trigonal Rb2Pb2AsBi (P3m1, #156) / vdW-DF / energy of formation -0.41 eV/atom